DFT results

According to r²SCAN+rVV10, a self-trapped hole polaron in hexagonal GaTe (space group P6₃/mmc, #194) (remark: no self-trapped carrier was found) has a polaron stabilization energy of 0.00 eV.
According to DFT (r2SCAN), a self-trapped hole polaron in tetragonal CuAl₃P₂Se₂ (space group P4̄m2, #115) (remark: no self-trapped carrier was found) has a polaron stabilization energy of 0.00 eV.
At the DFT (r2SCAN) level, a small electron polaron in hexagonal Sr₄Nb₂O₉ (space group P6₃/m, #176) shows a polaron stabilization energy of 0.85 eV, an energy level below the conduction band minimum of 2.04 eV and a lattice deformation energy of 1.19 eV.
At the DFT (r2SCAN) level, a small electron polaron in wurtzite GaN (space group P6₃mc, #186) (remark: no self-trapped carrier was found) shows a polaron stabilization energy of 0.00 eV.
At the r²SCAN+rVV10 level, a small electron polaron in orthorhombic V₂O₅ (space group Cmcm, #63) shows a polaron stabilization energy of 0.21 eV, an energy level below the conduction band minimum of 0.68 eV and a lattice deformation energy of 0.47 eV.
According to DFT (r2SCAN), a self-trapped hole polaron in orthorhombic Ba₃HfF₁₀ (space group Cmcm, #63) has a polaron stabilization energy of 1.91 eV, a level position above the VBM of 4.62 eV and a lattice deformation energy of 2.71 eV.
At the DFT (r2SCAN) level, a self-trapped electron in Ba2ZnF6 (space group I4/mmm) shows a polaron stabilization energy of 1.12 eV, an energy level below the conduction band minimum of 4.07 eV, a lattice deformation energy of 2.87 eV and a barrier height for site-to-site hopping of 0.84 eV.
At the r²SCAN+rVV10 level, a small electron polaron in tetragonal Ga₂AlSb₃ (space group I4̄m2, #119) (remark: no self-trapped carrier was found) shows a polaron stabilization energy of 0.00 eV.
According to DFT (r2SCAN), a small electron polaron in brannerite-type ZnV₂O₆ has a polaron stabilization energy of 0.42 eV, an energy level below the conduction band minimum of 1.19 eV, a lattice deformation energy of 0.77 eV and a barrier height for site-to-site hopping of 0.13 eV.
At the r²SCAN+rVV10 level, a self-trapped hole polaron in triclinic Ge₄SeS₃ (space group P1̄, #2) (remark: no self-trapped carrier was found) shows a polaron stabilization energy of 0.00 eV.
At the r²SCAN+rVV10 level, a small electron polaron in orthorhombic Te₂SO₇ (space group Pmn2₁, #31) (remark: The perfect crystal gains by a distortion that a defect or a carrier set off in another calculation, so it is probably unstable at 0 K, and these numbers are for the undistorted form) shows a polaron stabilization energy of 1.14 eV, an energy level below the conduction band minimum of 3.03 eV, a lattice deformation energy of 1.89 eV and a barrier height for site-to-site hopping of 0.48 eV.
According to r²SCAN+rVV10, a self-trapped hole polaron in alpha-Sb₂Te₃ (remark: no self-trapped carrier was found) has a polaron stabilization energy of 0.00 eV.
According to DFT (r2SCAN), a self-trapped hole in Bi2MgO4 (space group C2/m) has a polaron stabilization energy of 0.36 eV, a level position above the VBM of 1.22 eV and a lattice deformation energy of 0.86 eV.
According to DFT (r2SCAN), a small electron polaron in cubic In₃AlP₄ (space group P4̄3m, #215) (remark: no self-trapped carrier was found) has a polaron stabilization energy of 0.00 eV.
At the r²SCAN+rVV10 level, a small electron polaron in B3 AlSb (remark: no self-trapped carrier was found) shows a polaron stabilization energy of 0.00 eV.
According to DFT (r2SCAN), a small electron polaron in monoclinic Sr₂Pt(OH)₈ (space group P2₁/c, #14) has a polaron stabilization energy of 1.43 eV, an energy level below the conduction band minimum of 2.97 eV and a lattice deformation energy of 1.54 eV.
At the DFT (r2SCAN) level, a self-trapped hole polaron in tetragonal ZnGa₂Se₄ (space group P4̄2m, #111) (remark: no self-trapped carrier was found) shows a polaron stabilization energy of 0.00 eV.
At the DFT (r2SCAN) level, a self-trapped electron in Sc4In2O9 (space group P-3c1) shows a polaron stabilization energy of 0.29 eV, an energy level below the conduction band minimum of 1.60 eV, a lattice deformation energy of 1.31 eV and a barrier height for site-to-site hopping of 0.29 eV.
According to DFT (r2SCAN), a self-trapped hole polaron in tetragonal AgCuCdSiS₄ (space group I4̄, #82) (remark: no self-trapped carrier was found) has a polaron stabilization energy of 0.00 eV.
At the r²SCAN+rVV10 level, a self-trapped electron in Zn4Te3Se (space group P-43m) (remark: no self-trapped carrier was found) shows a polaron stabilization energy of 0.00 eV.
According to DFT (r2SCAN), a self-trapped electron in hexagonal Li3P (space group P63/mmc) (remark: no self-trapped carrier was found) has a polaron stabilization energy of 0.00 eV.
According to DFT (r2SCAN), a small electron polaron in sulvanite-type Cu₃VSe₄ (remark: no self-trapped carrier was found) has a polaron stabilization energy of 0.00 eV.
According to DFT (r2SCAN), a small electron polaron in orthorhombic Al₂Mo₃O₁₂ (space group Pbcn, #60) has a polaron stabilization energy of 0.88 eV, an energy level below the conduction band minimum of 2.09 eV, a lattice deformation energy of 1.21 eV and a barrier height for site-to-site hopping of 0.29 eV.
According to DFT (r2SCAN), a small electron polaron in ternary skutterudite Ge₃Ir₂S₃ (remark: no self-trapped carrier was found) has a polaron stabilization energy of 0.00 eV.
According to DFT (r2SCAN), a self-trapped hole polaron in tetragonal AgCuGa₂Se₄ (space group I4̄, #82) (remark: no self-trapped carrier was found) has a polaron stabilization energy of 0.00 eV.
At the DFT (r2SCAN) level, a small electron polaron in hexagonal diamond Si (remark: no self-trapped carrier was found) shows a polaron stabilization energy of 0.00 eV.
At the DFT (r2SCAN) level, a small electron polaron in rhombohedral MgZnO₂ (space group R3̄m, #166) (remark: no self-trapped carrier was found) shows a polaron stabilization energy of 0.00 eV.
At the DFT (r2SCAN) level, a self-trapped hole in KErO2 (space group R-3m) shows a polaron stabilization energy of 0.51 eV, a level position above the VBM of 1.49 eV and a lattice deformation energy of 0.98 eV.
According to DFT (r2SCAN), a self-trapped electron in 2H-CuAlO2 (space group P63/mmc) (remark: no self-trapped carrier was found) has a polaron stabilization energy of 0.00 eV.
According to DFT (r2SCAN), a self-trapped hole polaron in tetragonal Ag₂GaBS₄ (space group I4̄, #82) (remark: no self-trapped carrier was found) has a polaron stabilization energy of 0.00 eV.
According to DFT (r2SCAN), a small electron polaron in monoclinic Al₄TiO₈ (space group C2/m, #12) has a polaron stabilization energy of 0.65 eV, an energy level below the conduction band minimum of 1.51 eV and a lattice deformation energy of 0.86 eV.
At the DFT (r2SCAN) level, a small electron polaron in orthorhombic Na₂UO₂(P₂O₇) (space group Pna2₁, #33) shows a polaron stabilization energy of 0.95 eV, an energy level below the conduction band minimum of 1.88 eV, a lattice deformation energy of 0.93 eV and a barrier height for site-to-site hopping of 0.27 eV.